At the r2SCAN level, Sn₃GaCuO₈ [Cm] shows a length of lattice vector a of 9.507 Å, a cell length b of 6.191 Å and a cell parameter along the c axis of 5.409 Å.
At the r2SCAN level, Ti substituting for V in tetragonal LaVO4 [I41/amd] (1 in 6) shows a length of lattice vector a of 7.467 Å, a cell parameter along the c axis of 6.593 Å, a mean dopant–neighbour distance over the 4 closest atoms of 1.812 Å and a relative change in volume per atom of 0.755 %.
According to r2SCAN, an As-for-O substitution in modified-fluorite RuO₂ (site fraction 1/16) has a length of lattice vector a of 4.938 Å, a mean dopant–neighbour distance over the 3 closest atoms of 2.131 Å and a relative change in volume per atom of 6.122 %.
According to r2SCAN, a Zn-for-Co substitution in Sn₂Co [I4/mcm] (site fraction 1/8) has a length of lattice vector a of 6.374 Å, a cell parameter along the c axis of 5.479 Å, a mean dopant–neighbour distance over the 10 closest atoms of 2.796 Å and a relative change in volume per atom of 2.998 %.